Calculated properties

According to HSE, HfNiSi2 in P4/nmm has a theoretical VBM–CBM gap of 0.00 eV. According to GGA-PBEsol, a neutral Hf-on-Ge antisite defect in HfGe2SiO8 in C2/m (24-site supercell) has a theoretical largest spacing between adjacent energy levels near the Fermi level of 3.098 eV and a theoretical E_gap (HOMO-LUMO) of 3.098 eV. According to r²SCAN, a neutral Cs vacancy in CsKCd2P2 in P-3m1 (relative to the pure elements, supercell of 24 atoms) (remark: doubtful) has a formation energy E_f of 2.03 eV. According to r²SCAN, the (010) surface of Mg2AgInSe4 in Cm (4.3 Å film) has an E_vac − E_VBM of 5.99 eV. At the HSE level, Co5Ga4Al in P4/mmm shows a theoretical VBM–CBM gap of 0.00 eV. According to PBEsol+DMFT, a W-for-Cr substitution in CrMn2Ni in P4/mmm (substitution level 1/8) has a maximum long-time d-shell magnetic moment in the paramagnetic phase of 1.872 Bohr magnetons and a maximum short-time (τ = 0) d-shell moment of 2.674 Bohr magnetons. According to GGA-PBEsol, Ta12OsRu3 in I4/mmm has a density of states N(E) averaged over approximately E_F ± 0.4 eV of 0.548 states/eV per atom and a mixing enthalpy with respect to P4/mmm Ta3Ru and P4/mmm Ta3Os of -0.663 meV/atom. According to PET-OMat-S (machine-learned potential), Na substituting for Rb (site 2 of 2) in Rb2ThSnS4 in P2/m (1 in 8) has an energy of substitution of 0.51 eV. According to GGA-PBEsol, a (100) thin film of Ti2MoAl3 (~8 Å thick, indexed on the ordered crystal's axes, outermost Al replaced by Ga) has a mean nearest-neighbor separation of 2.631 Å, a vertical height h between the lowest and highest atoms of 6.143 Å and a distance from a substituted site to the nearest host atom in the film of 2.680 Å. At the r2SCAN+rVV10 level, a neutral S-on-Mo antisite defect (next to 5 S and 1 Se) in Mo5S6Se4 in Cm (relative to the pure elements, supercell of 30 atoms) shows a formation energy E_f of 6.14 eV. According to HSE, a (001) slab of Cu2Al in I41/amd (d_slab = 22.2 Å) has a density of states N(E) averaged over approximately E_F ± 0.2 eV of 0.233 states/eV per atom. According to r2SCAN+SOC, a neutral Rh-on-Pt antisite defect in Sc2Rh4Pt2B in I4/mmm (36-site supercell) has a density of states N(E) averaged over approximately E_F ± 0.4 eV of 0.635 states/eV per atom. At the HISS level, a (010) slab of strontium orthosilicate in Fddd (d_slab = 12.7 Å) (remark: doubtful: it includes the strain energy of another functional's geometry) shows an E_surf of 1.17 J m⁻². At the MS-PBEl level, Ca4AuAgN2 in Amm2 (remark: doubtful: it includes the strain energy of another functional's geometry) shows a ΔE_f of -0.62 eV/atom. According to GGA-PBEsol, the (001) surface of GeO2 in C2/m (15.1 Å film) has an E_vac − E_VBM of 8.28 eV. According to HSE, the (100) surface of NiTa2O6 in P42/mnm (4.7 Å film) has a mean nearest-neighbor separation of 1.873 Å, a slab thickness d between the centres of the outermost atoms of 4.399 Å and a smallest interatomic separation of 1.803 Å. According to GGA-PBEsol, a (11-20) slab of Ga2Al2BAs5 in R3m (d_slab = 3.9 Å) has an E_vac − E_CBM of 3.88 eV. At the r²SCAN level, MoRh4 in C2/m shows a density of states N(E) averaged over approximately E_F ± 0.4 eV of 1.090 states/eV per atom. At the r²SCAN level, LaZnAl in P4/nmm shows a length of lattice vector a of 4.378 Å and a c-axis lattice parameter of 7.363 Å. According to r²SCAN, a neutral Ca-on-Y antisite defect in CaYAgS3 in P21/m (24-site supercell) has an average nearest-neighbor outward relaxation at the defect site of 0.030 Å and a largest atomic shift in the host crystal of 0.156 Å. According to HSE, Au3Cu12Zn10Ag2 in C2 (far pair) (remark: doubtful) has a density of states N(E) averaged over approximately E_F ± 0.4 eV of 0.255 states/eV per atom. According to r2SCAN+D3(BJ)+SOC, TiV2Sn in P42/mmc has a density of states N(E) averaged over approximately E_F ± 0.4 eV of 1.334 states/eV per atom. At the r2SCAN+rVV10 level, Pb7HgTe8 in Pmmm shows a theoretical E_gap (HOMO-LUMO) of 0.173 eV. At the LDA level, Cu4Ge2Se5S in P1 (remark: doubtful: it includes the strain energy of another functional's geometry) shows a mixing enthalpy with respect to Cc Cu2GeSe3 and Cc Cu2GeS3 of 10.30 meV/atom.